crystal; space group; system; functional; remark; result
Zn2Ge; Fm-3m; -; GGA-PBEsol; -; bulk elastic modulus 72 GPa
CoMn; Pm-3m; -; GGA-PBEsol; -; cell volume per atom 11 Å^3/atom
NbMo₃S₂Se₆; P3m1, no. 156; -; r²SCAN+D3(BJ); -; "density ρ 6.309 g/cm3; average distance from each atom to its closest neighbor 2.503 Å; cell parameter a 3.305 Å; c-axis length 25.56 Å; average Nb-site bond length (6 nearest neighbors) 2.566 Å"
Sr₈CoIrAu₂; I4/mmm, no. 139; -; GGA-PBEsol; -; net magnetic moment μ 0.0 Bohr magnetons per atom
Pb₂Ge₃C; Cm, no. 8; with the lattice vectors of Sn₂Ge₃C; r²SCAN; -; near-Fermi-level density of states (DOS, window half-width ≈ 0.2 eV) 0.089 states/eV per atom
CsLaTe₂; R3m, no. 160; -; r²SCAN; -; me* 0.67 m₀
CaAl₂ZrO₆; R3, no. 146; -; MACE-MPA-0+D3(BJ) (machine-learned potential); without LO-TO splitting; highest-frequency Γ mode without LO–TO splitting 746 cm⁻¹
Ba₂NaIn; Fm3̄m, no. 225; -; HSE; -; theoretical VBM–CBM gap 0.0 eV
MoPt₄; I4/m, no. 87; +0.5% biaxial strain parallel to (001); PET-OMat-S (machine-learned potential); -; cell volume per atom 16 Å^3/atom
SrLaAg₂P₂; P3̄m1, no. 164; -; optPBE-vdW; -; near-Fermi-level density of states (DOS, window half-width ≈ 0.2 eV) 0.391 states/eV per atom
ordered PbGe₀.₂Sn₀.₈; I4̄m2, no. 119; under 4 GPa pressure; GGA-PBEsol; -; near-Fermi-level density of states (DOS, window half-width ≈ 0.2 eV) 0.181 states/eV per atom
HfZrSiGeO₈; I4̄m2, no. 119; -; vdW-DF3-opt2; -; cell volume per atom 11 Å^3/atom
Al₂B₂P₃Sb; R3m, no. 160; -; HSE; -; "theoretical smallest direct gap 1.470 eV; hole effective mass (harmonic mean over directions) 0.303 m₀"
Hg₃AsClI₂; Pm, no. 6; -; SCAN+rVV10; -; cell volume per atom 32 Å^3/atom
Na3AuSe2; R-3c; on the lattice of Na3AuS2; HSE; -; theoretical smallest direct gap 3.630 eV
Mn₄FeNi₃; Fmm2, no. 42; -; MACE-MPA-0 (machine-learned potential); -; "speed of sound (shear waves, polycrystal) 3.042 km s⁻¹; Debye temperature from elastic wave velocities 450.7 K"